Calculations on spinel CdFe2O4 (Fd-3m) with rev-vdW-DF2 (remark: in its own antiferromagnetic order) yield a net magnetic moment of 0.00 μB per atom.

Calculations on tetragonal Mo2N with DFT (r2SCAN) yield a net magnetic moment of 0.00 μB per atom.